First-principles data

Q: What does r2SCAN+D3(BJ) give for AlAsSe (P2₁/m, No. 11)?
A: The formation enthalpy is -0.61 eV per atom.

Q: What does BEEF-vdW give for Ni₄Ag₃ (I4/mmm, No. 139)?
A: The formation enthalpy is 0.17 eV per atom.

Task: estimate the WC result for Cu2Al5 (I4/mmm) (-2.25% biaxial strain in the (100) plane, other dimensions held).
Answer: DOS near EF (about ±0.2 eV) 0.352 states/eV per atom

Q: What does HSE06 give for alpha-cristobalite SiO₂ (P4₁2₁2, No. 92) (+4.5% shear strain between [001] and [100]) (remark: doubtful: two programs disagree under PBEsol)?
A: The hole effective mass (harmonic mean over directions) is 1.786 m_0.

Task: estimate the PBEsol result for Ru₅Co₃ (Im3̄m, No. 229) (remark: doubtful).
Answer: DOS near EF (about ±0.2 eV) 1.771 states/eV per atom, degree of spin polarisation around EF -35.10 % and highest spin magnetic moment among all atomic sites 1.252 μ_B

Q: What does SCAN give for BaTaAs₂ (P6₃/mmc, No. 194)?
A: The DOS near EF (about ±0.2 eV) is 0.541 states/eV per atom.

Q: What does HSE06 give for Ca₂PtO₄ (Cmmm, No. 65) (at 6 GPa)?
A: The lattice parameter along the a axis is 6.654 angstrom, the b-axis length is 9.079 angstrom, the c is 3.181 angstrom, the ρ is 5.862 g/cm^3, the mean nearest-neighbour (NN) spacing is 2.114 angstrom and the shortest Pt nearest-neighbour distance is 2.038 angstrom.

Task: estimate the LDA result for tetragonal CHN (at 2 GPa) (remark: without LO-TO splitting).
Answer: highest phonon wavenumber at q = 0 (without LO–TO splitting) 2831 cm^-1

Q: What does HSE06+D3(BJ) give for MoS2 (R-3m) (on the lattice of NbS2)?
A: The DOS near EF (about ±0.2 eV) is 0.291 states/eV per atom, the average electron speed at the Fermi level is 4.584 10⁵ m/s, the Voigt–Reuss–Hill shear modulus is 38.47 GPa, the Hill Young's modulus EH is 85.36 GPa, the elastic stiffness c11 is 155.6 GPa and the elastic stiffness c12 is -11.00 GPa.
In experiments on unstrained MoS2 (phase not stated), the Young's modulus is 270 GPa (ultrathin 2D layer).

Q: What does r2SCAN give for In₂Al₅P₃As₄ (R3m, No. 160) (at 1 GPa)?
A: The average volume per atom is 23.0 Å^3/atom.

Task: estimate the PET-OMat-S (machine-learned potential) result for VPd₅Si (P4/mmm, No. 123) (on the lattice of TiPd5Si).
Answer: Voigt–Reuss–Hill shear modulus 65.46 GPa, Hill Young's modulus EH 172.4 GPa, elastic stiffness c11 209.6 GPa, elastic stiffness c12 130.3 GPa, elastic stiffness c13 122.0 GPa and elastic stiffness c33 246.8 GPa

Q: What does LDA give for Ba₂PtNiSb₂ (P6̄m2, No. 187)?
A: The average volume per atom is 27.2 Å^3/atom.